Simulation summary

According to r2SCAN+rVV10, tetragonal Zn3Ni2Nb (P4/mmm) has an average volume per atom of 12.8 Å^3/atom.
According to r²SCAN, orthorhombic Nb6HfC2N5 (Imm2) (under 12 GPa pressure) has a lattice constant a of 3.114 Å, a b of 4.374 Å, a c of 21.92 Å, a volumetric mass density of 9.234 g/cm^3, an average nearest-neighbor distance of 2.175 Å and a shortest C–neighbor distance in the first coordination shell of 2.166 Å.
According to PET-OMat-S (machine-learned potential), monoclinic Cu2AgRu (P2/m) ((001) biaxial strain, ε = +3.6%) has an energy relative to the unstrained structure of 31.64 meV/atom and a half-trace of the in-plane stress tensor (compression negative) of 9.249 GPa.
At the rev-vdW-DF2 level, rhombohedral GeSbTe3 (R3m) ((0001) biaxial strain, ε = +1.5%) shows an average volume per atom of 30.4 Å^3/atom.
According to TM, cubic GaMo4Te4Se4 (F-43m) ((001) biaxial strain, ε = -0.75%) (remark: doubtful: the smearing may have much effect on the result) has a net magnetization of 0.07 μB/atom.
According to PET-MAD-S 1.6 (machine-learned potential), tetragonal Ba4AsTe2I (I4/mmm) (remark: without LO-TO splitting) has a highest phonon wavenumber at q = 0 (without LO–TO splitting) of 156 cm⁻¹.
According to LDA, orthorhombic Al5LiIr6 (Cmmm) ([001] axis strained uniaxially by +1%) has a DOS within ~0.4 eV of E_F of 0.208 states/eV per atom.
According to r2SCAN+rVV10, Ga2B2N3As (R3m) has an average volume per atom of 10.7 Å^3/atom.
At the HSE06 level, monoclinic BaSiP2O8 (C2/m) ((001) biaxial strain, ε = -1.6%) shows a calculated lowest direct bandgap of 7.493 eV, an energy relative to the unstrained structure of 6.222 meV/atom and a half-trace of the in-plane stress tensor (compression negative) of -4.608 GPa.
According to MACE-MPA-0+D3(BJ) (machine-learned potential), rhombohedral GaYB2O6 (R-3) has a formation enthalpy of -2.83 eV per atom.
According to r²SCAN, SiO2 (P6222) (-0.8% uniaxial strain along [0001]) (remark: doubtful) has a m_h* (harmonic average over directions) of 2.404 m_0.
According to HSE06, rhombohedral Ga4In3P4As3 (R3m) ((0001) biaxial strain, ε = -4.5%) has a calculated lowest direct bandgap of 0.928 eV, an energy relative to the unstrained structure of 44.12 meV/atom and a half-trace of the in-plane stress tensor (compression negative) of -7.476 GPa.
At the r2SCAN+D3(BJ) level, CSe2 (P42/mnm) shows a calculated lowest direct bandgap of 2.500 eV.
At the SG4 level, hexagonal TlY2RbSe4 (P-6m2) ((11-20) biaxial strain, ε = +2%) (remark: doubtful) shows an electron effective mass m* of 0.66 m_0.
According to optB88-vdW, monoclinic C5H4O3 (P21/c) (under 2 GPa pressure) has a calculated band-gap energy of 3.36 eV.
At the r²SCAN level, r-Al2Ti ((100) biaxial strain, ε = -0.8%) shows a DOS within ~0.4 eV of E_F of 0.411 states/eV per atom, an energy relative to the unstrained structure of 1.723 meV/atom and a half-trace of the in-plane stress tensor (compression negative) of -1.997 GPa.
At the MACE-MPA-0 (machine-learned potential) level, rhombohedral Ru4Si3Ge (R3) (+2.4% strain along the [1-100] axis, no transverse cell relaxation) shows an energy relative to the unstrained structure of 7.786 meV/atom and a uniaxial stress (tension positive) of 7.284 GPa.
According to GGA-PBEsol, tetragonal Pt2VTa5 (P-4m2) (AFM, alternating (100) planes) has a DOS within ~0.4 eV of E_F of 1.053 states/eV per atom, a max. atomic spin moment m_s of 0.000 μB and an energy relative to the ferromagnetically initialized configuration of 12.98 meV per V atom.
At the LDA level, tetragonal Ag5ZrMg4 (P4/mmm) ((110) biaxial strain, ε = -1%) shows a DOS within ~0.2 eV of E_F of 0.479 states/eV per atom.
At the r2SCAN+D3(BJ) level, triclinic C14H8AuP6O2 (P-1) (under 3 GPa pressure) shows an average volume per atom of 11.2 Å^3/atom.
According to HISS, tetragonal Cu2Pt9Cr (P4/mmm) has a net magnetization of 0.40 μB/atom.
At the HISS level, rhombohedral Pb4GeS2Se3 (R-3m) ((11-20) biaxial strain, ε = -1.5%) shows a calculated lowest direct bandgap of 0.735 eV.
At the SCAN+rVV10 level, hexagonal In3ScC3 (P63/mmc) (remark: doubtful: it includes the strain energy of another functional's geometry) shows a formation enthalpy of 0.44 eV per atom.
According to PBEsol+DMFT, tetragonal Au7CoSi2 (I4/mmm) (lattice fixed to that of CoPt7Si2) has a largest persistent d-electron local moment in the paramagnet of 1.835 μB and a largest unscreened (instantaneous) d-shell local moment of 1.933 μB.
At the HSE12s level, LaRuMnSi2 (I-4m2) shows a net magnetization of 0.57 μB/atom.
According to SevenNet-0 (machine-learned potential), tetragonal Hf4CN (I41md) has a formation enthalpy of -1.01 eV per atom.
At the rVV10 level, orthorhombic Ge2H6O2S (Cmcm) ([010] axis strained uniaxially by -0.75%) shows an average volume per atom of 13.6 Å^3/atom.
At the MEAM (force field) level, hcp Mn (P63/mmc) (HCP input structure, pressure 10 GPa) shows an enthalpy relative to the P63/mmc phase of -6.89 meV/atom.
According to mTASK, tetragonal AuLiTi (I4mm) (remark: not the ground state) has a DOS within ~0.2 eV of E_F of 0.493 states/eV per atom, an average electron speed at the Fermi level of 3.816 10⁵ m/s, a spin polarization around the Fermi energy of 31.38 % and a max. atomic spin moment m_s of 1.042 μB.
According to r²SCAN, monoclinic SnGa3Mg4Sr4 (Pm) has an average volume per atom of 27.9 Å^3/atom.
According to r²SCAN, tetragonal In5BP2As4 (P4mm) has a volumetric mass density of 6.079 g/cm^3, an average nearest-neighbor distance of 2.528 Å, a lattice constant a of 3.909 Å, a c of 16.92 Å and a mean bond length between the B site and its 6 nearest neighbours of 2.516 Å.
According to GGA-PBEsol, orthorhombic ZnHg3S2Se2 (Cmm2) ([100] axis strained uniaxially by -3%) has an energy relative to the unstrained structure of 3.742 meV/atom and a uniaxial stress (tension positive) of -1.476 GPa.